Task: estimate the PBEsol result for ordered LiGaSe1.5S0.5 (space group C2).
Answer: heat of formation -0.93 eV atom⁻¹

Q: What does HSE06 give for Ga3BN3As (space group P3m1)?
A: The heat of formation is -0.10 eV atom⁻¹.

Task: estimate the rVV10 result for 2H-TaS2 (space group P63/mmc) ((0001)-plane biaxial strain: +3%, cell clamped out of plane).
Answer: lowest zone-centre optic mode frequency (negative when imaginary) 23.13 1/cm

Q: What does PBEsol give for BaSrSnS4 (space group Ama2)?
A: The static k value is 11.0.